Simulation summary

According to DFT-PBE, monoclinic TiSiO₄ (titanium orthosilicate) (C2, no. 5) (+0.5% biaxial strain in the (001) plane) has a lattice parameter a of 5.672 angstrom, a lattice constant b of 9.824 angstrom, a lattice parameter c of 9.116 angstrom, a calculated density of 1.830 g/cm³, an average nearest-neighbor distance of 1.682 angstrom and a distance from titanium to the closest atom in its first coordination shell of 1.815 angstrom.

At the DFT-PBE level, NiAs-type CrTe (P63/mmc) (+2% biaxial strain in the (0001) plane) (remark: not the ground state) shows a lattice parameter a of 4.230 angstrom, a lattice parameter c of 5.854 angstrom, a calculated density of 6.575 g/cm³, an average nearest-neighbor distance of 2.847 angstrom, a distance from chromium to the closest atom in its first coordination shell of 2.847 angstrom and a longest Cr bond length in the first coordination shell of 2.927 angstrom. When unstrained CrTe (P63/mmc) is measured, a = 3.981 Å.